DFT results

At the PBE level, the (10-10) surface of MgZnO2 [R-3m] (3.5 Å film) shows a surface formation energy of 1.40 J m-2.

Experimentally, SiC (hexagonal, P63mc) has a mean surface energy of 3 J/m². At the SevenNet-0+D3(BJ) (machine-learned potential) level, the (11-20) face of silicon carbide [R3m] (d_slab = 4.6 Å) shows a surface formation energy of 2.31 J m-2.

According to SevenNet-l3i5+D3(BJ) (machine-learned potential), the (010) face of ZnCd3Te4 [Cm] (d_slab = 11.3 Å) has a surface formation energy of 0.32 J m-2.

According to PBEsol, the (001) surface of orthorhombic PtSi [Pnma] (11.8 Å film) has a surface formation energy of 1.72 J m-2.